{"formula": "polar orthorhombic ZrO2", "case": "substitutional Mg on the Zr site", "xc": "r²SCAN", "remark": "this charge state isn't settled", "off-center distance of the Mg dopant, charge state +1 [Å]": 0.34}
{"formula": "Ta2AlC", "sg": "P63/mmc", "case": "Ti migration by the vacancy mechanism, starting from Ti on Al's site and a vacancy of Al, whose lowest pair has Ti moved to Ta's site", "xc": "r²SCAN", "remark": "this method missed its lab check", "E_a for diffusion at constant c_v [eV]": 1.22}
{"formula": "amorphous ZrF4", "case": "reaction Zr(C2H5)* + F* + Zn(C2H5)2(g) → Zr(C2H5)2* + ZnF(C2H5)(g) at a top Zr atom (originally bonded to 6 F), 1.39 nm² cell", "xc": "rev-vdW-DF2//r2SCAN+rVV10", "remark": "not checked against measurements; one site of one small amorphous model", "reaction energy of the ligand's uptake [eV]": 1.27}
{"formula": "zircon-type HfSiO4", "case": "La–H complex (La_Hf–H_i), charge +1, spin 1/2, about C1 symmetry, nucleus: Si with 4 O at 1.61 to 1.66 Å, 2.83 Å from the atom with the most spin", "xc": "HSE", "remark": "the defect's images may have set the spin's place", "net spin within the atom's Voronoi cell [electrons]": -0.004, "local s-channel spin population (PAW-sphere projection) [electrons]": -0.002, "site-projected net spin of p character (PAW sphere) [electrons]": -0.003}
{"formula": "V2N", "sg": "P-31m", "case": "solute Mo atoms, chemical potentials bounded by the elemental phases or spontaneous vacancy formation, competing compounds not considered", "xc": "optB86b-vdW on r2SCAN geometries", "remark": "the same calculation in r2SCAN missed its lab check; this route is in doubt", "equilibrium activation energy Q for diffusion via V vacancies in the V-rich limit, measured from its lowest-energy site [eV]": 5.27, "equilibrium E_a for V-vacancy-assisted diffusion from the ground-state site, N-rich [eV]": 3.62}
{"formula": "NiSi2", "sg": "Fm-3m", "case": "interstitial O, under 1 bar each of H2O and H2, if no compound forms", "xc": "PBEsol on rescaled r2SCAN geometries", "remark": "not checked against measurements", "log10 of the equilibrium concentration of dissolved O in atoms per host atom at 100 °C": -21.5, "log10 of the equilibrium concentration of dissolved O in atoms per host atom at 400 °C": -12.6, "log10 of the equilibrium concentration of dissolved O in atoms per host atom at 800 °C": -8.3}
{"formula": "Au(100) + 11.9 I/nm² (adsorbed on the bare surface)", "case": "cell area 1.34 nm²", "xc": "RPBE//r2SCAN+rVV10", "remark": "a lower structure may exist; a rebuilt layer, which a real surface needn't reach; r2SCAN+rVV10 missed its lab check on level shifts", "work function [eV]": 5.25, "shift in work function (ΔΦ) caused by the surface modification [eV]": 0.40}
{"formula": "beta-Ga2O3", "case": "vacancy–H complex (V_Ga–H_i), Ga site with O coordination number 4 and average bond distance 1.84 Å, supercell moment 1 μB for charge +1, 2 μB for charge 0, metastable atomic arrangement for charge +1", "xc": "HSE", "remark": "may be a broken-symmetry spin state; one charge is never the lowest (negative U); the spin is unsure; the host also self-traps holes; such barriers missed their lab check, and real ones can be far lower", "classical barrier to hole trapping by the defect in charge state 0, from configuration-coordinate curves [eV]": 0.01, "Marcus hole-capture barrier, q = 0 [eV]": 0.02}
{"formula": "MoO(OH)Cl3 + H2O → MoO(OH)2Cl2 + HCl (gas-phase protonolysis)", "xc": "ωB97X-D3(BJ)", "molar activation entropy from infinitely separated reactants along the singlet reaction path at 1 bar and 298 K [J/(mol K)]": -164.9, "zero-point vibrational energy contribution to the enthalpy of activation from separated reactants along the singlet path [kJ/mol]": -0.8}
{"formula": "N_Ge near the GeO2/Ge(001) interface", "case": "d_int = 4.0 Å (in Ge, from interface #1)", "xc": "HISS", "remark": "one site in one model; the same calculation in HSE06 missed its lab check", "thermodynamic charge-state transition energy (0/-1) from the top of the germanium valence band [eV]": 0.26}
{"formula": "O_i defect in amorphous Ga-Zn oxide, cation ratio Ga:Zn = 5:1", "case": "charge -2, as an oxide ion, with O bonded to Ga at 1.91 Å, Ga at 1.98 Å, Ga at 2.04 Å, Ga at 2.12 Å", "xc": "r²SCAN", "remark": "a learned potential made the glass", "ω_max of the defect (harmonic, host fixed) [cm-1]": 607, "Bader effective charge of that O [e]": -1.35}
{"formula": "rutile SnO2", "sg": "P42/mnm", "case": "N–Sb complex (N_O–Sb_Sn), charge +1, spin 1/2, about Cs symmetry, nucleus: Sn with 5 O at 2.02 to 2.07 Å and 1 N at 2.14 Å, 2.14 Å from the atom with the most spin", "xc": "DD-PBE0 on HSE06 geometries", "net spin within the atom's Voronoi cell [electrons]": -0.005}
{"formula": "zinc-blende GaP", "sg": "F-43m", "case": "P on the Ga site, charge -1, spin 1/2, about C3v symmetry, nucleus: P with 3 P at 2.29 to 2.30 Å, part of the defect and with the most spin", "xc": "PBEsol on HSE06 geometries", "remark": "the isotropic part lacks core polarization; in a test radical the isotropic part was over 25% off the all-electron value", "isotropic ³¹P hyperfine coupling constant [MHz]": 1522, "³¹P dipolar HFC A_dip (A∥ = A_iso + 2A_dip) [MHz]": 85.4}
{"formula": "Si-N cleavage reaction in silicon nitride wet etching by aqueous H2PO4⁻ (model cluster Si(NH2)2(OH)-NH2)", "case": "3 additional explicit H₂O, etchant at 1 mol L⁻¹, alternative pathway (associative) rather than the lowest found", "xc": "ωB97M-V/SMD//B3LYP-D4", "remark": "this method missed its lab check; ωB97M-V's Si-N barriers are far below those from measured etch rates", "largest free energy barrier at 25 °C measured from the reactants or any preceding minimum [kJ/mol]": 37.5}
{"formula": "amorphous multicomponent oxide with In, Ga and Zn cations in a mole ratio of 1:2:1", "case": "H atom (of a hydroxyl; nearest O at 0.975 and 2.15 Å; its O has Ga at 1.89 Å (which has 4 O), In at 2.23 Å (6 O)) at interstitial H (charge +1; as a hydroxyl; nearest metals Ga at 2.5 Å, In at 2.7 Å, In at 3.0 Å, Zn at 3.0 Å and Ga at 3.1 Å)", "xc": "r²SCAN", "remark": "such values missed their lab check, which had only other elements; a learned potential made the glass", "²H quadrupole coupling C_Q (eQV_zz/h) [MHz]": 0.267, "η_Q": 0.08}
{"formula": "reaction Sc(N(CH3)2)* → Sc* + N(CH3)2* on Sc/Si-terminated ScSi(010) (axes c < a < b)", "xc": "optB88-vdW//rev-vdW-DF2", "remark": "the same calculation in rev-vdW-DF2 missed its lab check; only an estimate, as no saddle converged", "activation barrier relative to the adsorbed reactant [eV]": 1.03}
{"formula": "aqueous-phase Ta–O bond scission in the Ta2O5 cluster model TaO(OH)2-OTaO(OH)2 by CH3COOH", "case": "3 additional explicit water molecules, 1 M etchant, pathway in which the metal first binds the incoming group", "xc": "ωB97M-V/SMD//B3LYP-D4", "remark": "this method missed its lab check; in ωB97M-V/SMD it lies below a neighboring minimum, so is no barrier from that side; includes the metal's uptake of water; the metal may hold too few waters; forms with a further bridge, which can be much lower, were left out", "ΔG(TS3, H transfer) vs. separated reactants at 25 °C [kJ/mol]": -64.2}
{"formula": "a free-standing (001) film of 6 cation layers cut from θ (C2/m) Al2O3", "case": "indexed on a 11.8 × 2.9 × 5.6 Å cell, 2×1 cell, with 2 × (O replaced by NH) on each face per 34 Å² cell", "xc": "r2SCAN on r2SCAN+rVV10 geometries", "remark": "not checked against measurements", "energy per O-to-NH exchange on the clean film by reaction with NH3 and loss of H2O (products minus reactants) [eV]": 0.715}
{"formula": "LiNbO3-type LiTaO3", "case": "substitutional Gd on the Li site", "xc": "DD-RSH-CAM", "remark": "4f levels left out", "(+2/+1) double donor level below the conduction band [eV]": 0.33}
{"formula": "amorphous multicomponent oxide with In, Ga and Zn cations in a mole ratio of 5:1:3", "case": "Zn atom (bonded to 4 O; 3.13 Å from the defect) at interstitial H (charge -1; as a hydroxyl; nearest metals Zn at 2.4 Å, Zn at 2.5 Å, In at 2.7 Å, In at 3.0 Å and Zn at 3.1 Å)", "xc": "HSE06 on r2SCAN geometries", "remark": "such values missed their lab check; a learned potential made the glass; it may ionize in a larger cell; metals trap two of the electrons, and in HSE06 such forms are almost never as stable as charge +1", "⁶⁷Zn quadrupole coupling constant (C_Q) [MHz]": 20.3}
{"formula": "zircon-type ZrSiO4", "case": "N–P complex (N_O–P_Si), charge -1, spin 1/2, about C1 symmetry, nucleus: P with 3 O at 1.55 to 1.57 Å and 1 N at 1.56 Å, part of the defect, 3.68 Å from the atom with the most spin", "xc": "DD-PBE0 on HSE06 geometries", "remark": "this charge is never the stable one; the isotropic part lacks core polarization", "isotropic ³¹P hyperfine coupling constant [MHz]": 0.90, "³¹P dipolar HFC A_dip (A∥ = A_iso + 2A_dip) [MHz]": 1.71}
{"formula": "electron-impact ion-pair formation WOCl4(THF) → WOCl3(THF)⁺ + Cl⁻ in the gas phase", "case": "thf: tetrahydrofuran", "xc": "PBE0-D3(BJ)//ωB97X-D3(BJ)", "remark": "not checked against measurements", "thermochemical onset at 0 K [eV]": 6.45}
{"formula": "monoclinic Hf0.5Zr0.5O2 (P21/c) alloyed with Sr and W at 3.12% and 3.12% of the metal sites, respectively", "case": "zero pressure, one Hf15Zr15SrWO64 SQS", "xc": "HSE06 on r2SCAN+rVV10 geometries", "remark": "not checked against measurements", "calculated energy gap (counting any defect levels) [eV]": 3.75}
{"formula": "Al(CH2CHCH2)(N(CH3)2) on the Al-terminated Ni2Al3(10-11) surface", "xc": "optB88-vdW//rev-vdW-DF2", "remark": "the same calculation in rev-vdW-DF2 missed its lab check", "energy of formation from Al(s), CH4(g), NH3(g) and H2(g) [eV]": 2.02}
{"formula": "amorphous multicomponent oxide with In, Ga and Zn cations in a mole ratio of 1:4:1", "case": "O atom (bonded to 1 In, 2 Ga and 1 Zn at 1.88 to 2.19 Å), pristine structure from quench run 7", "xc": "LAK on r2SCAN geometries", "remark": "such values missed their lab check; a learned potential made the glass", "C_Q (e²qQ/h) of ¹⁷O [MHz]": -2.84}
{"formula": "NbN", "sg": "P-6m2", "case": "vacancy-assisted Sc migration, substitutional on the Nb site, paired with V_Nb", "xc": "RPBE on r2SCAN geometries", "remark": "not checked against measurements", "E_b(solute–vacancy), with E_b > 0 for attraction [eV]": 0.53}
{"formula": "zinc-blende CdTe", "sg": "F-43m", "case": "vacancy of Cd next to a vacancy of Cd, charge -2", "xc": "r²SCAN", "remark": "such values missed their lab check, which had only other elements", "initial-state Te 3d BE shift vs. pristine bulk (one atom, 1.9 Å from defect center) [eV]": 0.10, "mean initial-state Te 3d binding energy shift of 2 atoms at 3.4 Å from the defect centre, relative to the pristine crystal [eV]": -1.05, "mean initial-state Te 3d binding energy shift of 2 atoms at 3.5 Å from the defect centre, relative to the pristine crystal [eV]": -1.02, "mean initial-state Cd 3d binding energy shift of 2 atoms at 3.9 Å from the defect centre, relative to the pristine crystal [eV]": -0.82, "mean initial-state Cd 3d binding energy shift of 2 atoms at 4.0 Å from the defect centre, relative to the pristine crystal [eV]": -0.43, "initial-state Te 3d BE shift vs. pristine bulk (one atom, 4.1 Å from defect center) [eV]": 0.12}
{"formula": "HfZrO4", "sg": "Pc", "case": "Sc on Hf's site next to Y on Zr's site, polar orthorhombic phase, Hf and Zr in alternate (001) planes, charge 0, atom: Y with 7 O at 2.19 to 2.36 Å, part of the defect", "xc": "PBEsol ΔSCF on r2SCAN geometries", "remark": "such values missed their lab check, which had only other elements", "Y 3d core-level shift with respect to Y_Hf in the -1 charge state [eV]": 0.32}
{"formula": "quartz (SiO2)", "sg": "P3221", "case": "Zr–H complex (Zr_Si–H_i), μ_tot(q = 0) = 1 μB, μ_tot(q = -1) = 0 μB, q = 0 in a metastable atomic configuration", "xc": "DD-r2SCAN", "remark": "one charge is never the lowest (negative U)", "(0/−1) acceptor level above the valence band [eV]": 5.82, "(0/−1) acceptor level below the conduction band [eV]": 4.76}
{"formula": "bimolecular gas-phase exchange Si(CH2CH3)2(CH3)2 + Zn(C2H5)2 → Si(CH2CH3)3(CH3) + Zn(C2H5)(CH3)", "xc": "transition-state theory with Eckart tunneling on PW6B95-D3(BJ)//ωB97X-D3(BJ)", "remark": "not checked against measurements", "common logarithm of the high-pressure limiting rate coefficient in cm³ molecule⁻¹ s⁻¹ at 100 °C": -46.0, "common logarithm of the high-pressure limiting rate coefficient in cm³ molecule⁻¹ s⁻¹ at 200 °C": -39.9, "common logarithm of the high-pressure limiting rate coefficient in cm³ molecule⁻¹ s⁻¹ at 300 °C": -35.8, "common logarithm of the high-pressure limiting rate coefficient in cm³ molecule⁻¹ s⁻¹ at 400 °C": -32.9}
{"formula": "c-BN", "case": "substitutional Fe on the B site, 1 × 10^20 defects per cm^3, each with charge -2 and 3 unpaired electrons, no phonon scattering by free carriers", "xc": "HSE06 (partly with r2SCAN force constants) + T-matrix and Boltzmann transport", "remark": "the same calculation in r2SCAN missed its lab check on dopants that give free carriers; leaves out scattering by the defect's spin or reorientation; from a small supercell, whose images affect the defect strongly", "κ_lat at room temperature with the defects modeled as pure mass disorder [W m⁻¹ K⁻¹]": 407}
{"formula": "NbC", "sg": "Fm-3m", "case": "vacancy-assisted Sb migration, substitutional on the Nb site, paired with V_Nb", "xc": "optB86b-vdW on r2SCAN geometries", "remark": "not checked against measurements", "E_b(solute–vacancy), with E_b > 0 for attraction [eV]": 0.06}